Simulation summary

CH₂C(CH)CH₂ adspecies on the Al termination of Ni₂Al₃(101̄1) was studied in rev-vdW-DF2, where its sum of net atomic Bader charges over the adsorbate equals -2.17 e, its work function change upon adsorption at one adsorbate per 1.21 nm² equals -0.05 eV and its ω_max of the adsorbate (harmonic) equals 3065 1/cm.
SiH₂Cl₂ on Si-terminated TaSi₂(101̄2) with 7.9 preadsorbed CH₃ per nm² (supercell area of 1.53 nm²) was studied in rev-vdW-DF2 (remark: the surface itself rearranges; an adsorbed state may be short-lived; it may split as it lands; the layer has a lower arrangement that the search missed), where its sum of net atomic Bader charges over the adsorbate equals -0.01 e, its ΔΦ (after minus before adsorption) equals -0.25 eV and its ω_max of the adsorbate (harmonic) equals 2226 1/cm.
Within rev-vdW-DF2, Si2Cl6 adsorbed on Si-terminated tetragonal MoSi2(112) precovered with 3.0 (Cp) per nm² (supercell area of 1.65 nm²) (remark: the search may have missed a lower arrangement of the layer) is found to have a sum of net atomic Bader charges over the adsorbate of -0.02 e, a ΔΦ (after minus before adsorption) of -0.10 eV and an ω_max of the adsorbate (harmonic) of 594 1/cm.
Rh(Me-amd)(CO)2 adsorbed on Rh(111) precovered with 11.4 Al per nm² (1.57 nm² cell, Me-amd: N,N'-dimethylacetamidinate) was studied in rev-vdW-DF2 (remark: the surface itself rearranges; the layer rearranges into a higher form than its reference, and a lower one may exist; an adsorbed state may be short-lived; it may split as it lands; the layer has a lower arrangement that the search missed; the search may have missed a lower arrangement of the layer), where its sum of net atomic Bader charges over the adsorbate equals -3.30 e, its ΔΦ (after minus before adsorption) equals -0.35 eV and its ω_max of the adsorbate (harmonic) equals 3015 1/cm.
Within rev-vdW-DF2, Ta(CH₃O)₂(NH₂)(ads) on nitrogen-terminated ε-TaN(101̄1) is found to have a sum of net atomic Bader charges over the adsorbate of 0.29 e, a work function change upon adsorption at one adsorbate per 1.12 nm² of -0.83 eV and an ω_max of the adsorbate (harmonic) of 3452 1/cm.
N2 adsorbed on Ru(0001) precovered with 1.9 (MeCp) per nm² (1.59 nm² cell) was studied in rev-vdW-DF2, where its sum of net atomic Bader charges over the adsorbate equals -0.34 e, its ΔΦ (after minus before adsorption) equals 0.15 eV and its ω_max of the adsorbate (harmonic) equals 2053 1/cm.
MoF₆* on Mo₃Si(110) (Si-terminated) with 14.8 F per nm² pre-adsorbed (supercell area of 1.35 nm²) was studied in rev-vdW-DF2 (remark: the surface itself rearranges; the layer has a lower arrangement that the search missed; may include a further rebuilding of the surface), where its sum of net atomic Bader charges over the adsorbate equals -0.37 e, its ΔΦ (after minus before adsorption) equals 0.31 eV and its ω_max of the adsorbate (harmonic) equals 711 1/cm.
W* on Si-terminated tetragonal WSi₂(112) with additional Si preadsorbed at a coverage of 12.1 nm⁻² (supercell area of 1.24 nm²) was studied in rev-vdW-DF2 (remark: the surface itself rearranges; the layer rearranges into a higher form than its reference, and a lower one may exist), where its sum of net atomic Bader charges over the adsorbate equals 0.11 e, its ΔΦ (after minus before adsorption) equals -0.14 eV and its ω_max of the adsorbate (harmonic) equals 169 1/cm.
InMe3 adsorbed on fluorinated monoclinic ZrO2(001), with 7.5 bridging F per nm² (coverage 0.93 per nm², intact) was studied in r²SCAN+rVV10, where its adsorbate charge state from Bader charge analysis (net charge, electron gain negative) equals 0.11 e and its shift in the local vacuum level above the surface upon adsorption equals -0.31 eV.
O2 adsorbed on Cu(100), with half a layer of Cl in fourfold hollows (c(2×2)) (coverage 0.99 per nm², intact) was studied in r²SCAN+rVV10, where its adsorbate charge state from Bader charge analysis (net charge, electron gain negative) equals -0.01 e, its change in surface work function due to the adsorbate equals -0.01 eV and its size of the Hirshfeld-partitioned spin moment on the adsorbed species equals 1.99 μB.
Within rev-vdW-DF2, Ni(iPr-dad)2 adsorbed on Ni/Si-terminated NiSi(111) precovered with 2.6 Si per nm² (1.54 nm² cell, iPr-dad: 1,4-diisopropyl-1,4-diazabutadiene) is found to have a sum of net atomic Bader charges over the adsorbate of 0.27 e, a ΔΦ (after minus before adsorption) of -1.51 eV and an ω_max of the adsorbate (harmonic) of 3083 1/cm.
Within rev-vdW-DF2, CH₂OH on the mixed aluminum/ruthenium-terminated RuAl (110) surface is found to have a sum of net atomic Bader charges over the adsorbate of -0.51 e, a work function change upon adsorption at one adsorbate per 1.01 nm² of -0.46 eV and an ω_max of the adsorbate (harmonic) of 3507 1/cm.
Within r²SCAN+rVV10, CO(ads) on a-Ta₂O₅, OH site density 4.7 /nm² (undissociated, 0.79 molecules/nm²) (remark: one small patch, and a learned potential made the glass; the surface is metastable, as it has a lower form) is found to have an adsorbate charge state from Bader charge analysis (net charge, electron gain negative) of 0.02 e and a shift in the local vacuum level above the surface upon adsorption of -0.09 eV.
Within rev-vdW-DF2, CO adsorbed on Ru/Si-terminated CsCl-type RuSi(110) precovered with 14.4 Si per nm² (0.97 nm² cell) (remark: an adsorbed state may be short-lived) is found to have a sum of net atomic Bader charges over the adsorbate of -1.16 e, a ΔΦ (after minus before adsorption) of 0.46 eV and an ω_max of the adsorbate (harmonic) of 1636 1/cm.
HNEt2 adsorbed on Ir(111), with a quarter layer of O in fcc hollows (2×2) (undissociated, 0.98 molecules/nm²) was studied in r²SCAN+rVV10, where its adsorbate charge state from Bader charge analysis (net charge, electron gain negative) equals 0.27 e and its change in surface work function due to the adsorbate equals -1.29 eV.
ZrCl4 adsorbed on AlN(10-10), with one F on each top Al and one H on each top N (coverage 1.08 per nm², intact) was studied in r²SCAN+rVV10, where its adsorbate charge state from Bader charge analysis (net charge, electron gain negative) equals 0.04 e and its shift in the local vacuum level above the surface upon adsorption equals 0.76 eV.